First-principles data

Calculations on Ga-site Tc in β-gallium sesquioxide (charge +1, spin 3/2, on the Ga site with 6 O at a mean 2.00 Å, about Cs symmetry, nucleus: Ga with 4 O at 1.82 to 1.89 Å, 3.36 Å from the atom with the most spin) with DD-PBE0 on HSE06 geometries yield a ⁶⁹Ga quadrupole coupling constant of 19.7 MHz and a net unpaired spin inside the atomic Voronoi polyhedron of 0.004 electrons.
With DD-PBE0 on HSE06 geometries, we obtain for Li on Ga's site next to Mn on Ga's site in wurtzite GaN in P63mc (charge +1, spin 1/2, about Cs symmetry, nucleus: Ga with 4 N at 1.92 to 2.03 Å, 3.2 Å from the atom with the most spin, mean of 2 alike) (remark: the ground state is unsure; may not be the lowest state of this charge; may be spin-contaminated) a ⁶⁹Ga quadrupole coupling constant of 24.4 MHz and a net unpaired spin inside the atomic Voronoi polyhedron of 0.008 electrons.